DFT results

With RS-DDH, we obtain for KVCl6 (space group F-43m) (+1% uniaxial strain parallel to [111]) a calculated direct gap Eg,dir of 2.787 eV.

With HSE06+D3, we obtain for C6N4 (space group P21/c) a calculated direct gap Eg,dir of 3.290 eV.

Calculations on PbHg2S2Se (space group C2) with B3LYP yield a calculated direct gap Eg,dir of 2.620 eV.

With DD-r2SCANH, we obtain for Pb2MoO5 (space group I4mm) a calculated direct gap Eg,dir of 4.311 eV.

With HSE06, we obtain for CdMg3S2Te2 (space group R3m) a calculated direct gap Eg,dir of 1.579 eV.

With r2SCAN, we obtain for tetragonal zircon BiVO4 (space group I41/amd) (-0.8% biaxial strain in the (100) plane) a calculated direct gap Eg,dir of 2.804 eV.

With r2SCAN, we obtain for BaSe2Mo2O11 (space group Cmc21) a calculated direct gap Eg,dir of 2.822 eV.

Calculations on Ti3Si2GeN8 (space group Cm) (under an applied pressure of 10 GPa) with GW (G₀W₀@PBEsol) yield a calculated direct gap Eg,dir of 2.124 eV.

With DD-RSH-CAM, we obtain for MgHg2ZnTe4 (space group P-4m2) (+0.5% uniaxial strain parallel to [001]) a calculated direct gap Eg,dir of 1.302 eV.

With HSE06, we obtain for cubic perovskite CaSnO3 a calculated direct gap Eg,dir of 4.604 eV.

Calculations on SrCr2O5 (space group P21/m) with r2SCAN yield a calculated direct gap Eg,dir of 0.717 eV.

Calculations on Cd4S2SeTe (space group P3m1) (ε = -3% along [0001], all other strain components zero) with PBE0 yield a calculated direct gap Eg,dir of 1.497 eV.

Calculations on gamma-H4NI with M08-HX yield a calculated direct gap Eg,dir of 6.803 eV.

Calculations on CS2 (space group Cmce) (+3% biaxial strain in the (010) plane) with r2SCAN+D3(BJ) yield a calculated direct gap Eg,dir of 3.405 eV.

Calculations on C5H4O3 (space group P21/c) (under an applied pressure of 6 GPa) with DD-PBE0 yield a calculated direct gap Eg,dir of 5.659 eV.

With HSE06, we obtain for Mg6Zn3HgS2Te8 (space group Cm) (under biaxial strain of +1% in the (100) plane) a calculated direct gap Eg,dir of 1.411 eV, a strain energy of 1.424 meV/atom and a direction-averaged in-plane stress σip (positive for tension) of 0.740 GPa.

Calculations on Pb3Cd3SSe5 (space group P3m1) with M06-SX yield a calculated direct gap Eg,dir of 1.299 eV.

With TPSS, we obtain for Ga2AlB2As5 (space group Cm) (under biaxial strain of +1% in the (010) plane) a calculated direct gap Eg,dir of 0.496 eV.

Calculations on K2CuAuC4 (space group P4/mmm) with PBEsol+D3(BJ)+SOC yield a calculated direct gap Eg,dir of 1.833 eV.

With r2SCAN-L, we obtain for BeSe2 (space group Pnnm) a calculated direct gap Eg,dir of 0.672 eV.

With DD-r2SCANH, we obtain for LiBSe2 (space group I-42d) a calculated direct gap Eg,dir of 3.296 eV and a median energy of optical transitions of 7.330 eV.

With HSE06+D3, we obtain for C18H4Cl4N4S4 (space group P-1) (at 2 GPa) a calculated direct gap Eg,dir of 1.930 eV.

With AM05, we obtain for LiBiSi2O6 (space group R3) a calculated direct gap Eg,dir of 3.680 eV.

With HSE06, we obtain for CoC6N6H3 (space group P-31m) a calculated direct gap Eg,dir of 6.681 eV and a directionally averaged hole effective mass (harmonic mean) of 3.901 m_0.

With LDA, we obtain for Li2CdSiTe4 (space group I-42m) (-2.25% uniaxial strain along [001]) a calculated direct gap Eg,dir of 1.124 eV.

With HSE06, we obtain for Co8P8Te5Se3 (space group P1) (under biaxial strain of -2% in the (001) plane) a calculated direct gap Eg,dir of 1.354 eV and a directionally averaged hole effective mass (harmonic mean) of 0.372 m_0.

With WC, we obtain for CdPb4Se5 (space group I4/mmm) a calculated direct gap Eg,dir of 0.434 eV.

With HSE06+D3, we obtain for C4H10N4Se2 (space group P-1) (at 4 GPa) a calculated direct gap Eg,dir of 3.926 eV.

With HSE06, we obtain for ZrPtS3Se (space group Pm) a calculated direct gap Eg,dir of 1.646 eV.

Calculations on S (space group P-1) (under an applied pressure of 1 GPa) with HSE06+D3(BJ) yield a calculated direct gap Eg,dir of 3.228 eV.

With PBEsol+D3(BJ), we obtain for C2N2S3 (space group Pnma) a calculated direct gap Eg,dir of 2.646 eV.

With r2SCAN, we obtain for WTe2 (space group P-6m2) (-1.5% biaxial strain in the (0001) plane) a calculated direct gap Eg,dir of 1.269 eV.